{"formula": "hydrogenated amorphous silicon carbonitride (SiCN:H) with 39% H (modelled as Si36N22C28H54)", "case": "reaction Si-CH3 + H2O → Si-OH + CH4 of one molecule with one Si-CH3 bond, at one 1.87 Å bond picked for a low transition state, with the attacked Si bonded to 2 N and 2 C, and the leaving C to 3 H and 1 Si at angles of 109°, 110° and 114° to the bond", "xc": "rev-vdW-DF2 on r2SCAN+rVV10 geometries", "remark": "barely checked against measurements; the glass is a bond-switching model; probably about 0.2 eV too low, to judge by coupled cluster on molecules", "transition-state energy (relative to the free gas and the empty glass) [eV]": 1.30, "activation barrier (from the molecule's lowest state beside the bond) [eV]": 1.82}
{"formula": "amorphous HfO2 with 6.7 OH/nm²", "case": "reaction O-H* + Hf(MeCp)2Me(OMe) → O-Hf(MeCp)2Me* + MeOH (Hf(MeCp)2Me(OMe) = methoxo(methyl)bis(methylcyclopentadienyl)hafnium) at a full inhibitor layer of acetylacetone (enol) (bound by Hacac + OH* → C5H7O2* + H2O; 3.3 per nm²), less one molecule per cell,, 1.19 nm² surface unit cell", "xc": "optB88-vdW//r2SCAN+rVV10", "remark": "not checked against measurements; a spectator ligand has slipped on or left its metal; one patch of a glass that a learned potential made", "transition-state energy (relative to the separated reactants) [eV]": 1.06, "activation barrier (from the adsorbed state) [eV]": 2.17, "shift of the transition-state energy by the inhibitor (inhibited less uninhibited surface, each at its best site) [eV]": 1.82}
{"formula": "amorphous SiO2 with 4.1 OH/nm²", "case": "reaction O-H* + Ru(EtCp)2 → O-Ru(EtCp)* + EtCpH (Ru(EtCp)2 = bis(ethylcyclopentadienyl)ruthenium) at a full inhibitor layer of 1,3-dimethylimidazol-2-ylidene (bound by IMe + H* → C5H9N2*; 0.7 per nm²), 1.45 nm² surface unit cell", "xc": "optB88-vdW//r2SCAN+rVV10", "remark": "not checked against measurements; one patch of a glass that a learned potential made; the slab has a lower form", "transition-state energy (relative to the separated reactants) [eV]": 0.65, "activation barrier (from the adsorbed state) [eV]": 1.86, "reaction energy (from the separated reactants to the adsorbed products) [eV]": -0.33, "reaction energy (from the separated reactants to the separated products) [eV]": 1.54}
{"formula": "Ru(0001) (clean surface)", "case": "reaction HfCl4 → HfCl3* + Cl* at a full inhibitor layer of benzenethiol (bound by PhSH → C6H5* + S* + ½ H2; 1.9 per nm²), 1.57 nm² surface unit cell", "xc": "optB88-vdW//r2SCAN+rVV10", "remark": "not checked against measurements; a higher saddle may lie on the way; from a constrained structure, not a true saddle; the inhibitors move aside, over an unknown barrier", "transition-state energy (relative to the separated reactants) [eV]": -0.47, "activation barrier (from the adsorbed state) [eV]": 0.31, "shift of the transition-state energy by the inhibitor (inhibited less uninhibited surface, each at its best site) [eV]": 1.77}
{"formula": "bare TiN(100)", "case": "reaction RuO4 → RuO3* + O* at a full inhibitor layer of butylamine (bound by BuNH2 → C4H10N* + ½ H2; 5.6 per nm²), 1.78 nm² cell", "xc": "optB88-vdW//r2SCAN+rVV10", "remark": "not checked against measurements; an unconfirmed saddle; other bonds change too; the inhibitors move aside, over an unknown barrier", "transition-state energy (relative to the separated reactants) [eV]": -4.72, "shift of the transition-state energy by the inhibitor (inhibited less uninhibited surface, each at its best site) [eV]": 1.35}
{"formula": "amorphous Si3N4 with 4.3 NH2 and 4.3 NH per nm²", "case": "reaction [C2H2N3]* + MoO2Cl2 → Cl* + [C2H2N3]MoO2Cl at a full inhibitor layer of 1,2,4-triazole (bound by triazole + NH2* → C2H2N3* + NH3; 3.4 per nm²), 1.16 nm² cell", "xc": "ωB97M-V//r2SCAN+rVV10", "remark": "not checked against measurements; an unconfirmed saddle; its edge-sharing tetrahedra may be unusually reactive; one patch of a glass that a learned potential made; the slab has a lower form", "transition-state energy (relative to the separated reactants) [eV]": 0.44, "activation barrier (from the adsorbed state) [eV]": 1.75}
{"formula": "Cu2O(100) slab with 5.6 bridge-bonded OH per nm² (native Cu oxide model)", "case": "reaction [C5H7O2]* + MoCl5 → Cl* + [C5H7O2]MoCl4* at a full inhibitor layer of acetylacetone (enol) (bound by Hacac + OH* → C5H7O2* + H2O; 2.8 per nm²), less one molecule per cell,, 1.43 nm² surface unit cell", "xc": "optB88-vdW//r2SCAN+rVV10", "remark": "not checked against measurements; its electronic state is in doubt", "transition-state energy (relative to the separated reactants) [eV]": -0.75, "activation barrier (from the adsorbed state) [eV]": 1.42}
{"formula": "amorphous InGaZnO4 with 6.9 OH per nm²", "case": "reaction O-H* + Ru(EtCp)2 → O-Ru(EtCp)* + EtCpH (Ru(EtCp)2 = bis(ethylcyclopentadienyl)ruthenium), 1.16 nm² cell", "xc": "HSE06-D3(BJ)//r2SCAN+rVV10", "remark": "r2SCAN+rVV10 missed its lab check on barriers; one patch of a glass that a learned potential made; the slab has a lower form", "transition-state energy (relative to the separated reactants) [eV]": 0.72}